Computed values

formula	system	method	remark	isotropic ²⁷Al hyperfine coupling a [MHz]	axial ²⁷Al hyperfine coupling b (A∥ = a + 2b) [MHz]
α-alumina	La dopant on an Al site neighboring a Ca dopant on an Al site, charge 0, spin 1/2, about C1 symmetry, nucleus: Al with 6 O at 1.86 to 1.99 Å, 1.86 Å from the atom with the most spin	HSE06	the isotropic part lacks core polarization	-11.7	0.71
wurtzite aluminum nitride	Hf dopant on an Al site neighboring a Ca dopant on an Al site, charge -1, spin 1/2, about C1 symmetry, nucleus: Al with 4 N at 1.89 to 1.92 Å, 2.99 Å from the atom with the most spin	PBEsol on HSE06 geometries	the isotropic part lacks core polarization	27.4	6.32